Calculations on the (11-20) face of molybdenum chromium carbide (MoCrC) in P3m1 (5.9 Å thick film) with hybrid DFT (HSE06) yield a theoretical bandgap of 0.00 eV.
With HISS, we obtain for the (11-20) face of mercury zinc telluride (Hg3ZnTe4) in R3m (4.5 Å thick film) a theoretical minimum direct band gap of 2.420 eV.
With DFT (PBEsol), we obtain for LiNbOsSn intermetallic in F-43m a cell volume per atom of 15.6 Å3/atom.
With DFT-LDA, we obtain for a Sn atom occupying a Bi lattice site in Ca4NBiSe in Cmcm (site fraction 1/4) (remark: doubtful) a total magnetization of the cell of 0.007 μ_B and a max. atomic spin moment m_s of 0.001 μ_B.
Calculations on a neutral missing Cs atom in cesium gold cadmium selenide (CsAuCdSe2) in C2/m (30-atom host supercell, chemical potentials taken from the elemental phases) with hybrid DFT (HSE06) (remark: doubtful: it includes the strain energy of another functional's geometry) yield a formation energy E_f of 3.60 eV.
With DFT-LDA, we obtain for Mo3IrPt2 in P2/m (remark: doubtful: it includes the strain energy of another functional's geometry) an E_f of -0.37 eV per atom.
With DFT (r2SCAN), we obtain for the (100) face of lanthanum gold zinc silicide (LaAuZn2Si) in Imm2 (12.7 Å thick film) a mean nearest-neighbour distance of 2.627 Å, a slab thickness between the outermost nuclei of 10.83 Å and a minimum distance between any two atoms of 2.413 Å.
With hybrid DFT (HSE06), we obtain for Ti4SnN2O (11-20) in P-6m2 (4.6 Å thick film) a density of states within about 0.2 eV of the Fermi energy of 0.270 states/eV per atom.
With DFT (PBEsol), we obtain for the (110) face of Sr3Au4Cu2 intermetallic in C2/m (8.3 Å thick film) a theoretical bandgap of 0.00 eV.
With r²SCAN+rVV10, we obtain for SrCF (010) in C2/m (8.1 Å thick film) a theoretical bandgap of 3.63 eV.
Calculations on Mn2Au4Pd3 intermetallic in C2/m with HSE03 (remark: not the ground state) yield a density of states within about 0.4 eV of the Fermi energy of 0.301 states/eV per atom, a DOS spin polarization near E_F of -11.98 % and a max. atomic spin moment m_s of 4.538 μ_B.
Calculations on Sc3Pd2Ga4 intermetallic in P-6 with hybrid DFT (HSE06) yield a theoretical bandgap of 0.00 eV.
Calculations on a thin film exposing the (100) face of strontium indium oxide (Sr2In2O5) (thickness ≈ 14 Å, indices referred to the ordered cell) with DFT (r2SCAN) yield a theoretical bandgap of 1.89 eV.
Calculations on the (110) face of calcium gold germanide (Ca5Au4Ge) in P4/mmm (5.0 Å thick film) with DFT (PBEsol) yield a surface energy γ of 0.68 J m⁻².
With r²SCAN+D3(BJ)-ATM, we obtain for the (11-20) face of cadmium tin oxide (CdSnO3) in R3c (8.3 Å thick film) an EA of 5.43 eV.
Calculations on a Mo atom occupying a vanadium lattice site in palmierite-type Sr3V2O8 (site fraction 1/4) with DFT (PBEsol) yield a total magnetization of the cell of 1 μ_B.
Calculations on GaB2As2Sb in Cm with N12 (remark: doubtful: the average over energy may be far from the value at the Fermi level itself, and can even change the other way) yield a density of states within about 0.4 eV of the Fermi energy of 0.115 states/eV per atom.
With PBEsol+DMFT, we obtain for a Fe atom occupying a Ni lattice site in Cu3Au-type Ni3Sn (site fraction 1/24) a largest long-lived d-shell local moment in the paramagnetic state of 2.120 μ_B and a largest unscreened (instantaneous) d-shell local moment of 2.439 μ_B.
With DFT-LDA, we obtain for a Ga atom occupying an Au lattice site in Rh2AuIn intermetallic in P4/mmm (dopant: Ga, 25%) a density of states within about 0.4 eV of the Fermi energy of 0.766 states/eV per atom.
Calculations on the (110) face of MgSc3Fe2 intermetallic in P4/mmm (6.6 Å thick film) with hybrid DFT (HSE06) (remark: doubtful: it includes the strain energy of another functional's geometry) yield a surface energy γ of 0.68 J m⁻².
Calculations on neutral antisite Li on the Te sublattice in a sheet of Li2TeI6 (63-atom host supercell, chemical potentials taken from the elemental phases) with DFT (r2SCAN) (remark: doubtful: it includes the strain energy of another functional's geometry) yield a formation energy E_f of 0.60 eV.
With hybrid DFT (HSE06), we obtain for a Co atom occupying a Mn lattice site in barium manganese rhodium phosphide (BaMnRhP2) in I-4m2 (site fraction 1/5) a substitutional energy of -1.69 eV.
Calculations on a neutral C vacancy in TaMo3CN3 in P3m1 (32-atom cell, from the pure elements) with MACE-MPA-0 (machine-learned potential) yield a formation energy E_f of 1.06 eV.
Calculations on neutral antisite Ni on the Si sublattice in scandium nickel gallium silicide (Sc3NiGa3Si2) in P31m (27-atom host supercell, chemical potentials taken from the elemental phases) with TM (remark: doubtful: it includes the strain energy of another functional's geometry) yield a formation energy E_f of 0.06 eV.
Calculations on the (110) face of MoCo3Al2 intermetallic in P4/mmm (5.8 Å thick film) with DFT (r2SCAN) yield a workfunction of 4.73 eV.
With hybrid DFT (HSE06), we obtain for F substituting for N in Sr3MgN in R-3m (1 in 7) (remark: doubtful: it includes the strain energy of another functional's geometry) a substitutional energy of -5.54 eV.
With PET-OMat-S (machine-learned potential), we obtain for a neutral missing Si atom in lanthanum cobalt silicide (La2CoSi) in R3m (28-atom host supercell, chemical potentials taken from the elemental phases) a formation energy E_f of 2.81 eV.
Calculations on Sc2Ge2Te5 (010) in Cm (5.8 Å thick film) with PET-MAD-S 1.6 (machine-learned potential) yield a surface energy γ of 0.18 J m⁻².
With r²SCAN+rVV10, we obtain for a Li atom occupying a Ni lattice site in NiCu2Al2 intermetallic in R-3m (site fraction 1/7) (remark: doubtful: it includes the strain energy of another functional's geometry) a substitutional energy of -0.24 eV.
Calculations on W2Al5 intermetallic in P4/mbm with EAM (force field) yield a minimum optical phonon frequency ω_min at the Γ point (imaginary modes negative) of 37.17 cm-1.
Calculations on eta-Mn3N2 (101) (8.2 Å thick film) with hybrid DFT (HSE06) (remark: not the ground state) yield a net magnetization of 2.47 μB per atom.
With DFT (PBEsol), we obtain for Sc3Mo4 in I4/mmm a bulk modulus K of 115 GPa.